We ran HSE06 on a-Ge₀.₃₃Sb₀.₀₅Te₀.₆₂ (remark: a learned potential made the glass) and found that its calculated gap without tail states is 1.159 eV.
When a-Ga₀.₁₃Ge₀.₃₆Te₀.₄₀₈Se₀.₁₀₂ is calculated with HSE06 (remark: a learned potential made the glass), the calculated gap without tail states is 1.526 eV.
When amorphous Si19Ge6Te40.5Se34.5 is calculated with r²SCAN+D3 (remark: a learned potential made the glass), the calculated gap without tail states is 1.403 eV.
We ran HSE06 on amorphous As17Si13S49Te21 (remark: a learned potential made the glass) and found that its calculated gap without tail states is 2.136 eV.
We ran r²SCAN+D3 on a-As₀.₂Se₀.₄₇₂S₀.₃₂₈ (remark: a learned potential made the glass) and found that its calculated gap without tail states is 1.791 eV.
We ran r²SCAN+D3 on amorphous GeAsSe (atomic ratio Ge:As:Se = 14:41:45) (remark: a learned potential made the glass) and found that its calculated gap without tail states is 1.602 eV.
We ran HSE06 on a-Si₀.₁₇S₀.₈₃ (remark: a learned potential made the glass) and found that its calculated gap without tail states is 3.499 eV.
When a-Si₀.₂Te₀.₆₇₂Se₀.₁₂₈ is calculated with HSE06 (remark: a learned potential made the glass), the calculated gap without tail states is 1.638 eV.
We ran r²SCAN+D3 on a-Ge₀.₁As₀.₁₁Sb₀.₁₈Se₀.₆₁ (remark: a learned potential made the glass) and found that its calculated gap without tail states is 1.701 eV.
We ran HSE06 on a-Ge₀.₃₉Se₀.₆₁ (remark: a learned potential made the glass) and found that its calculated gap without tail states is 2.044 eV.
We ran HSE06 on a-Ge₀.₃₆Si₀.₁₄Te₀.₅ (remark: a learned potential made the glass) and found that its calculated gap without tail states is 1.423 eV.
When a-Ga₀.₁Ge₀.₃₂Te₀.₂₀₃Se₀.₃₇₇ is calculated with HSE06 (remark: a learned potential made the glass), the calculated gap without tail states is 1.645 eV.